Computed values

Q: What does r²SCAN give for YAlO3 (yttrium orthoaluminate) in P6_3cm?
A: The crystal density is 4.665 g cm⁻³, the average distance from each atom to its closest neighbor is 1.931 angstrom, the a is 5.934 angstrom, the lattice constant c is 11.48 angstrom and the mean Al–neighbor distance (5 nearest neighbors) is 1.915 angstrom.
In the lab, YAlO3 (perovskite, Pnma) shows a density of 5.35 g/cm³ (from unit-cell volume).

Task: estimate the r²SCAN result for BaRuAs in P4/nmm.
Answer: crystal density 5.941 g cm⁻³, average distance from each atom to its closest neighbor 2.748 angstrom, a 4.199 angstrom, lattice constant c 9.935 angstrom and As-site bond length averaged over the 4 nearest neighbours 2.439 angstrom